Simulation summary

HISS run on Si dangling bond back-bonded to three O atoms near the interface of SiO2 on Si0.75Ge0.25(001) strained to Si, 3.6 Å into the amorphous SiO2 from interface 2, total charge 0, reaction: Si• + H2S → Si-SH + H (remark: one path at one site in one model; not checked against measurements) finished: forward energy barrier = 0.21 eV, reverse reaction barrier = 0.20 eV, reaction energy ΔEr (EFS − EIS) = 0.01 eV
r2SCAN+rVV10 run on Si dangling bond (three O back bonds) near the SiO2/Si(001) interface (model 2), 2.6 Å into the amorphous SiO2 from interface 1, total charge 0, reaction: Si-Cl + H2O → Si-OH + HCl (remark: one path at one site in one model; not checked against measurements) finished: forward energy barrier = 1.14 eV, reverse reaction barrier = 1.55 eV, reaction energy ΔEr (EFS − EIS) = -0.41 eV